Q: What does r2SCAN meta-GGA give for Mg2Hf2SnO8 (C2/m) (remark: doubtful)?
A: The orientationally averaged effective hole mass (harmonic average) is 2.302 m0.

Q: What does SOGGA give for VCrO2 (R-3m) (remark: not the ground state)?
A: The average DOS within approximately ±0.2 eV of the Fermi level is 0.735 states/eV per atom, the mean carrier speed at the Fermi energy is 2.745 10⁵ m/s, the spin polarization P close to the Fermi level is 12.63 % and the largest local spin magnetic moment μ_spin is 2.438 μ_B.

Q: What does BEEF-vdW give for CuIr4Pd3 (Fmm2) (on the lattice of Ir4CuNi3)?
A: The calculated energy band gap is 0.00 eV.

Task: estimate the MS-PBEl result for Al3Ta (Fm-3m) (remark: doubtful: it includes the strain energy of another functional's geometry).
Answer: formation energy 0.22 eV/atom
In experiments on Al3Ta (I4/mmm), the formation enthalpy is -26.1 kcal/mol (298 K).